At the HSEsol level, a freestanding sheet of LaFI₂ shows an EA of 3.40 eV.

According to r²SCAN+D4, the (001) surface of Sr₂NF [Fd3̄m] (13.2 Å film) has an EA of 1.32 eV.

According to HSE, a slab cut parallel to the (010) plane of InTl₄I₅ (about 10 Å thick, with Na for the outermost In) has an EA of 2.68 eV.

At the GGA-PBEsol level, the (100) surface of In6PSb5 [C2] (20.4 Å film) shows an EA of 4.29 eV.

At the sX-LDA level, the (110) surface of AlNaFr₂Cl₆ [Fm3̄m] (7.3 Å film) shows an EA of 2.75 eV.

According to HSE, the (10-10) surface of CsMgI3 [P63/mmc] (21.1 Å film) has an EA of 1.64 eV.

At the HSE06+D3 level, a freestanding sheet of RuSe₂ [C2/m] (2 layers) shows an EA of 4.24 eV.

At the HSE level, a neutral I vacancy defect (VI) in a sheet of MnMg₂I₆ (36-atom cell) shows an EA of 2.79 eV.

According to HSE, the (010) surface of Mg₂BaS₃ [Immm] (12.9 Å film) has an EA of 2.56 eV.

At the r²SCAN level, the (100) surface of ZnAgPS₄ [I4̄] (11.3 Å film) shows an EA of 3.49 eV.

According to GGA-PBEsol, the (112̄0) surface of SrHOI [P6₃mc] (4.2 Å film) has an EA of 2.00 eV.

At the HLE17 level, the (100) surface of Ag₂B₂SSe₃ [C2] (9.0 Å film) shows an EA of 4.75 eV.